Task: estimate the r2SCAN molecular dynamics result for the recoil ejection of SiF from the surface of initially bare Si(100), with buckled dimers (p(2×2)), then modified (added F: 3.4 per nm²) (kick along the outward normal to the group SiF as a whole, which has 3 Si-Si bonds to the surface and whose Si lies 1.52 Å below the highest atom, 1.18 nm² cell at 0 K, one trajectory after a recoil of 8.549 eV).
Answer: SiF center-of-mass kinetic energy along the surface normal at 8.97 fs 7.55 eV, SiF center-of-mass kinetic energy along the surface normal at 18.73 fs 5.39 eV, SiF center-of-mass kinetic energy along the surface normal at 30.37 fs 3.32 eV, SiF center-of-mass kinetic energy along the surface normal at 45.29 fs 2.42 eV, SiF center-of-mass kinetic energy along the surface normal at 64.11 fs 1.76 eV and SiF center-of-mass kinetic energy along the surface normal at 82.23 fs 1.25 eV